Calculated properties

At the MS2 level, orthorhombic Al3GaC2O2 (space group #42) (remark: doubtful: it includes the strain energy of another functional's geometry) shows an energy of mixing from Al2CO and Ga2CO in the P-4m2 structure of -14.31 meV/atom.
According to MS2, orthorhombic AlGa3C2O2 (space group #42) (remark: doubtful: it includes the strain energy of another functional's geometry) has an energy of mixing from Al2CO and Ga2CO in the P-4m2 structure of -13.12 meV/atom.
According to SCAN+rVV10, AlGaCO (space group Pmm2) has an energy of mixing from Al2CO and Ga2CO in the P-4m2 structure of -12.78 meV/atom.